First-principles data

When an O atom (bonded to 1 In and 2 Ga; 3.60 Å from the defect) at two interstitial H from a split H2 (charge 0; as one H on metal and a hydroxyl; the metals nearest to either H are Zn at 1.6 Å, Ga at 2.5 Å, Zn at 2.5 Å, Ga at 3.2 Å and In at 3.7 Å) in amorphous InGaZnO4 of low density (4.75 g/cm³) is calculated with HSE06 on r²SCAN geometries (remark: such values missed their lab check; a learned potential made the glass), the quadrupole coupling C_Q of ¹⁷O is 5.87 MHz.